{"formula": "perovskite-type SrHfO3", "case": "biaxially strained (001) film, ε = -1%, space group P21/m", "xc": "r2SCAN+rVV10", "remark": "not checked against measurements", "theoretical VBM–CBM gap [eV]": 4.80}
{"formula": "regular network In-O bond near the interface of a-InGaZnO4 with an a-SiO2 overlayer", "case": "1.8 Å into the amorphous InGaZnO4 from interface 1, total charge 0, reaction: among the atoms of In-O + HF, a step that breaks In-O, In-O, Zn-O, Zn-F, Zn-O and O-H and forms In-O, In-F, Zn-O, Zn-O and O-H", "xc": "r2SCAN + harmonic transition-state theory", "remark": "one path at one site in one model; a more direct path may be much lower; may include a change elsewhere in the stack; only H's modes are counted; no tunnelling; not checked against measurements", "ratio of forward rate constants for H and D, kf(H)/kf(D), at 125 °C": 1.6, "ratio of forward rate constants for H and D, kf(H)/kf(D), at 400 °C": 1.4, "H/D KIE for the reverse step at 125 °C": 1.7, "H/D KIE for the reverse step at 400 °C": 1.5}
{"formula": "two-atom system of uncharged Si and Ir in free space", "case": "lowest electronic state found, interaction energy divided by the bare nuclear Coulomb repulsion", "xc": "scalar-relativistic r2SCAN", "remark": "not checked against measurements", "interatomic screening function at 0.6 Å separation": 0.0327, "interatomic screening function at 0.7 Å separation": 0.0225, "interatomic screening function at 0.8 Å separation": 0.0157}
{"formula": "SiF3_ads on rhodium (211)", "xc": "RPBE//rev-vdW-DF2", "remark": "the same calculation in rev-vdW-DF2 missed its lab check", "formation energy referenced to gas-phase HF, SiH4 and H2 [eV]": -4.08}
{"formula": "organosilicate glass (SiCOH) with 25% of the bridging O atoms replaced by CH2 (Si32C16O48H32 supercell)", "case": "one NH3 molecule, deepest energy well in a single cell, centered 2.43 Å from the closest atom of the undisturbed matrix, with a closest contact of 2.31 Å between H and O", "xc": "rev-vdW-DF2 on r2SCAN+rVV10 geometries", "remark": "not checked against measurements; the glass is a bond-switching model", "energy of solution from the gas phase (negative if energetically favourable) [eV]": -0.46}
{"formula": "reaction MoH2(EtCp)2(g) + 2 (CH3)3CNH2(g) → Mo(s) + 2 CH3CN(g) + 9 C2H4(g)", "xc": "CCSD(T) with measured sublimation enthalpies", "ΔH(298 K) of reaction [eV]": 7.33}
{"formula": "Zn(C2H5)Cl(ads) → ZnCl(ads) + C2H5(ads) on Ni(111)", "xc": "harmonic transition-state theory on r2SCAN+rVV10//rev-vdW-DF2", "remark": "the same calculation in rev-vdW-DF2 missed its lab check on barriers; only an estimate, as no saddle converged; a reactant or product has no intact minimum", "log10 of the reverse rate coefficient in s⁻¹ per surface site at 300 °C, for unit coverages of the reacting species": 6.8}
{"formula": "cleavage of the free In(PH3) cation into In⁺ and a neutral PH3 fragment", "xc": "ωB97M-V//ωB97X-D3(BJ)", "remark": "not checked against measurements", "0 K dissociation energy [eV]": 0.61}
{"formula": "GaN(10-10) surface without adsorbates", "case": "reaction Ga(CH3)3(g) → Ga(CH3)2* + CH3* (dissociative adsorption; Ga(CH3)2 goes to the N atom and CH3 to the Ga atom) at two top atoms that surface each other across a trough (bare Ga and bare N), A = 1.32 nm² per surface cell", "xc": "rev-vdW-DF2//r2SCAN+rVV10", "remark": "not checked against measurements", "adsorption energy of the reactant before it reacts (negative values mean binding) [eV]": -1.35, "energy change on going from the separated reactants to the product [eV]": -1.73}
{"formula": "sapphire (alumina)", "case": "(N_O + C_O) complex, charge 0, spin 1/2, about C1 symmetry, nucleus: Al with 5 O at 1.87 to 2.00 Å and 1 C at 2.04 Å, 2.04 Å from the atom with the most spin", "xc": "HSE06", "²⁷Al CQ [MHz]": -6.82, "quadrupolar asymmetry parameter ηQ": 0.57, "spin density integrated over the atom's Voronoi cell [electrons]": 0.028, "integrated s spin density inside the atomic PAW sphere [electrons]": 0.005, "PAW-sphere p spin population of the atom [electrons]": 0.009, "Nd↑ − Nd↓ in the atom's PAW sphere [electrons]": 0.006}
{"formula": "adsorbed CH2C on Si-terminated Mo5Si3(110)", "xc": "rev-vdW-DF2", "remark": "this method missed its lab check", "reaction energy of formation from gaseous CH4 and gaseous H2 [eV]": 1.94}
{"formula": "gas-phase ion-pair formation e⁻ + Rh(C5Me5)(C2H4) → Rh(C5Me5)⁻ + C2H4⁺ + e⁻", "xc": "PBE0-D3(BJ)//ωB97X-D3(BJ)", "remark": "not checked against measurements", "thermodynamic threshold energy at 0 K [eV]": 11.71}